DFT results

With GW (G₀W₀@PBE), we obtain for anatase TiO2 (space group I41/amd) (at 6 GPa) a computed band gap of 3.55 eV. Experimentally, TiO2 (anatase, I41/amd) at ambient pressure has a band gap of 3.3 eV. With DFT-PBEsol, we obtain for HgPt₃ (space group Pm3̄m) a volume of 16.1 Å³/atom. Calculations on B2 CoAl (space group Pm-3m) with rev-vdW-DF2 yield a volume of 11.4 Å³/atom. Calculations on Al₂In₂N₃As (space group Cm) (-1.2% [010] uniaxial strain) with DFT-PBEsol yield an energy relative to the unstrained cell of 0.988 meV/atom and a uniaxial stress, positive in tension of -1.514 GPa. With CHGNet 0.3.0+D3(BJ) (machine-learned potential), we obtain for Ba2Si (space group Fm-3m) (+0.75% biaxial strain in the (001) plane) a volume of 40.4 Å³/atom. Calculations on HfZrO₄ (space group P2₁) with TPSS yield a computed smallest direct gap of 3.921 eV. With DFT-PBEsol, we obtain for MoNbTiSi₆ (space group P2) (+2.25% (001) biaxial strain, out-of-plane dimension fixed) a density of states within about 0.2 eV of the Fermi level of 0.345 states/eV per atom, an energy relative to the unstrained cell of 19.83 meV/atom and a mean in-plane stress, positive in tension of 9.941 GPa. With optB86b-vdW, we obtain for Cd₂Mg₅O₇ (space group C2/m) a hole mass (harmonic mean over directions) of 1.496 m_e. Calculations on GeSiO4 (space group I41md) with PBE0@PBE yield a computed band gap of 5.76 eV. With PET-OMat-S (machine-learned potential), we obtain for TiTa2NbO8 (space group Cmm2) (remark: without LO-TO splitting) a top optical phonon of 708 cm-1. Calculations on Sn₂HfBa₃O₉ (space group P4/mmm) with SevenNet-0+D3(BJ) (machine-learned potential) yield a lowest optical phonon at the zone centre (negative if imaginary) of 71.67 cm⁻¹. With DFT (LDA), we obtain for Ge₂Sc₂SeTe₄ (space group Cm) a volume of 26.5 Å³/atom. With DFT-PBEsol, we obtain for GaInN₂ (space group R3m) (remark: without LO-TO splitting) a top optical phonon of 647 cm-1. Calculations on PdPtF₈ (space group C2) with DFT-PBE (remark: without LO-TO splitting) yield a top optical phonon of 644 cm-1. With SevenNet-l3i5 (machine-learned potential), we obtain for Zn₂SnSe₂Te (space group P3̄m1) a shear modulus (Hill average) of 18.79 GPa, a Young's modulus (Hill average) of 50.53 GPa, an elastic constant C11 of 74.71 GPa, an elastic constant C12 of 42.43 GPa, an elastic constant C13 of 42.92 GPa and an elastic constant C33 of 81.22 GPa. Calculations on NbBiBa₂O₆ (space group I4/m) with SevenNet-l3i5 (machine-learned potential) yield an energy of formation of -2.43 eV/atom.